With r²SCAN + Boltzmann transport, we obtain for W (space group Im-3m, #229) a phonon contribution to the electrical resistivity at 295 K of 4.92 micro-ohm cm, a phonon contribution to the electrical resistivity at 373 K of 6.39 micro-ohm cm and a phonon contribution to the electrical resistivity at 673 K of 12.0 micro-ohm cm.
Calculations on Al2NiSc (space group Cmcm) (axes a < c < b) with r²SCAN + Boltzmann transport with electron-phonon scattering (remark: this method missed its lab check) yield a phonon-limited electrical resistivity along a at 295 K of 11.3 micro-ohm cm, a ρph along the b axis at 295 K of 21.0 micro-ohm cm, a ρph along the c axis at 295 K of 24.2 micro-ohm cm, a 295 K lattice-scattering resistivity ρph (harmonic mean over the three principal axes) of 16.9 micro-ohm cm and an electron mean free path λ at 295 K, from the ρλ product and the phonon-limited resistivity of 9.34 nm.
With r²SCAN + Boltzmann transport with electron-phonon scattering, we obtain for Ga₂NiSc (space group Cmcm, #63) (a < c < b) (remark: this method missed its lab check) a phonon-limited electrical resistivity along a at 295 K of 14.0 micro-ohm cm, a ρph along the b axis at 295 K of 22.8 micro-ohm cm, a ρph along the c axis at 295 K of 24.9 micro-ohm cm, a 295 K lattice-scattering resistivity ρph (harmonic mean over the three principal axes) of 19.3 micro-ohm cm and an electron mean free path λ at 295 K, from the ρλ product and the phonon-limited resistivity of 8.04 nm.
Calculations on δ-Ni₂Si (lattice parameters b < a < c) with r²SCAN + Boltzmann transport with electron-phonon scattering (remark: this method missed its lab check) yield a phonon-limited electrical resistivity along a at 295 K of 17.4 micro-ohm cm, a ρph along the b axis at 295 K of 16.7 micro-ohm cm, a ρph along the c axis at 295 K of 20.0 micro-ohm cm, a 295 K lattice-scattering resistivity ρph (harmonic mean over the three principal axes) of 17.9 micro-ohm cm and an electron mean free path λ at 295 K, from the ρλ product and the phonon-limited resistivity of 6.39 nm.
With r²SCAN + Boltzmann transport, we obtain for L12 Ga₃Sc (remark: this method missed its lab check) a phonon contribution to the electrical resistivity at 295 K of 12.5 micro-ohm cm, a phonon contribution to the electrical resistivity at 373 K of 15.9 micro-ohm cm and a phonon contribution to the electrical resistivity at 673 K of 28.3 micro-ohm cm.
Calculations on In₂IrLi (space group Fm-3m, #225) with PBEsol + Boltzmann transport with electron-phonon scattering (remark: the same calculation in r2SCAN missed its lab check) yield a phonon contribution to the electrical resistivity at 295 K of 8.75 micro-ohm cm and an electron mean free path λ at 295 K, from the ρλ product and the phonon-limited resistivity of 11.0 nm.
With PBEsol + Boltzmann transport with electron-phonon scattering, we obtain for In (space group I4/mmm, #139) a phonon-limited electrical resistivity along a at 295 K of 7.01 micro-ohm cm, a ρph along the c axis at 295 K of 7.09 micro-ohm cm, a 295 K lattice-scattering resistivity ρph (harmonic mean over the three principal axes) of 7.04 micro-ohm cm and an electron mean free path λ at 295 K, from the ρλ product and the phonon-limited resistivity of 10.4 nm.
With r²SCAN + Boltzmann transport, we obtain for δ-Al₃Pd₂ (remark: this method missed its lab check) a phonon-limited electrical resistivity along a at 295 K of 5.56 micro-ohm cm, a ρph along the c axis at 295 K of 7.70 micro-ohm cm and a direction-averaged phonon-limited resistivity at 295 K of 6.13 micro-ohm cm.
Calculations on CuZr₂ (space group C2/m, #12) (setting with b shortest and a longest) with r²SCAN + Boltzmann transport with electron-phonon scattering (remark: this method missed its lab check) yield a 295 K lattice-scattering resistivity ρph (harmonic mean over the three principal axes) of 103 micro-ohm cm and an electron mean free path λ at 295 K, from the ρλ product and the phonon-limited resistivity of 1.50 nm.
With PBEsol + Boltzmann transport, we obtain for SnNi₃ (space group P6₃/mmc, #194) (remark: the same calculation in r2SCAN missed its lab check) a phonon-limited electrical resistivity along a at 295 K of 16.0 micro-ohm cm, a ρph along the c axis at 295 K of 6.35 micro-ohm cm and a direction-averaged phonon-limited resistivity at 295 K of 10.6 micro-ohm cm.
Calculations on NbS (space group P-6m2) with r²SCAN + SOC + Boltzmann transport (remark: the same calculation in r2SCAN missed its lab check) yield a phonon-limited electrical resistivity along a at 295 K of 23.4 micro-ohm cm, a ρph along the c axis at 295 K of 12.9 micro-ohm cm and a direction-averaged phonon-limited resistivity at 295 K of 18.4 micro-ohm cm.
Calculations on beta-brass (ZnCu) with r²SCAN + Boltzmann transport with electron-phonon scattering (remark: this method missed its lab check) yield a phonon contribution to the electrical resistivity at 295 K of 3.88 micro-ohm cm and an electron mean free path λ at 295 K, from the ρλ product and the phonon-limited resistivity of 18.3 nm.
With PBEsol + Boltzmann transport with electron-phonon scattering, we obtain for B2 PdSc (remark: the same calculation in r2SCAN missed its lab check) a phonon contribution to the electrical resistivity at 295 K of 11.6 micro-ohm cm and an electron mean free path λ at 295 K, from the ρλ product and the phonon-limited resistivity of 6.57 nm.
Calculations on AuHf (space group P4/nmm, #129) with RPBE + Boltzmann transport with electron-phonon scattering (remark: the same calculation in r2SCAN missed its lab check) yield a phonon-limited electrical resistivity along a at 295 K of 14.6 micro-ohm cm, a ρph along the c axis at 295 K of 26.4 micro-ohm cm, a 295 K lattice-scattering resistivity ρph (harmonic mean over the three principal axes) of 17.2 micro-ohm cm and an electron mean free path λ at 295 K, from the ρλ product and the phonon-limited resistivity of 8.73 nm.
With r²SCAN + SOC + Boltzmann transport, we obtain for ZrNi2Al5 (space group I4/mmm) (remark: the same calculation in r2SCAN missed its lab check) a phonon-limited electrical resistivity along a at 295 K of 11.0 micro-ohm cm, a ρph along the c axis at 295 K of 25.4 micro-ohm cm and a direction-averaged phonon-limited resistivity at 295 K of 13.6 micro-ohm cm.
With r²SCAN + Boltzmann transport, we obtain for CaCu5-type Cu₅Sr (remark: this method missed its lab check) a phonon-limited electrical resistivity along a at 295 K of 13.6 micro-ohm cm, a ρph along the c axis at 295 K of 6.84 micro-ohm cm and a direction-averaged phonon-limited resistivity at 295 K of 10.2 micro-ohm cm.
With PBEsol + Boltzmann transport with electron-phonon scattering, we obtain for In₂Au (space group Fm-3m, #225) (remark: the same calculation in r2SCAN missed its lab check) a phonon contribution to the electrical resistivity at 295 K of 7.58 micro-ohm cm and an electron mean free path λ at 295 K, from the ρλ product and the phonon-limited resistivity of 14.7 nm.
Calculations on RuSb (space group Pnma, #62) with PBEsol + Boltzmann transport (remark: the same calculation in r2SCAN missed its lab check; the mean free path is too short for Boltzmann transport to be reliable) yield a phonon-limited electrical resistivity along a at 295 K of 109 micro-ohm cm, a ρph along the b axis at 295 K of 34.4 micro-ohm cm, a ρph along the c axis at 295 K of 76.1 micro-ohm cm and a direction-averaged phonon-limited resistivity at 295 K of 58.4 micro-ohm cm.
Calculations on γ-ZrH with r²SCAN + Boltzmann transport with electron-phonon scattering (remark: this method missed its lab check) yield a phonon-limited electrical resistivity along a at 295 K of 36.9 micro-ohm cm, a ρph along the c axis at 295 K of 14.8 micro-ohm cm, a 295 K lattice-scattering resistivity ρph (harmonic mean over the three principal axes) of 24.7 micro-ohm cm and an electron mean free path λ at 295 K, from the ρλ product and the phonon-limited resistivity of 5.62 nm.
With r²SCAN + SOC + Boltzmann transport, we obtain for GaPdLi₂ (space group F-43m, #216) (remark: the same calculation in r2SCAN missed its lab check) a phonon contribution to the electrical resistivity at 295 K of 8.74 micro-ohm cm, a phonon contribution to the electrical resistivity at 373 K of 11.3 micro-ohm cm and a phonon contribution to the electrical resistivity at 673 K of 21.0 micro-ohm cm.
With r²SCAN + Boltzmann transport, we obtain for half-Heusler MgPtSb (space group F-43m) (remark: this method missed its lab check) a phonon contribution to the electrical resistivity at 295 K of 11.6 micro-ohm cm, a phonon contribution to the electrical resistivity at 373 K of 14.8 micro-ohm cm and a phonon contribution to the electrical resistivity at 673 K of 26.8 micro-ohm cm.
Calculations on BiLi (space group P4/mmm, #123) with r²SCAN + Boltzmann transport (remark: this method missed its lab check) yield a phonon-limited electrical resistivity along a at 295 K of 9.65 micro-ohm cm, a ρph along the c axis at 295 K of 24.6 micro-ohm cm and a direction-averaged phonon-limited resistivity at 295 K of 12.1 micro-ohm cm.
With PBEsol + Boltzmann transport with electron-phonon scattering, we obtain for PbPd₃ (space group Pm-3m, #221) (remark: the same calculation in r2SCAN missed its lab check) a phonon contribution to the electrical resistivity at 295 K of 32.9 micro-ohm cm and an electron mean free path λ at 295 K, from the ρλ product and the phonon-limited resistivity of 21.4 nm.
With r²SCAN + Boltzmann transport, we obtain for Pd₃Ca₂Ge (space group R-3m, #166) (remark: this method missed its lab check) a phonon-limited electrical resistivity along a at 295 K of 17.5 micro-ohm cm, a ρph along the c axis at 295 K of 8.74 micro-ohm cm and a direction-averaged phonon-limited resistivity at 295 K of 13.1 micro-ohm cm.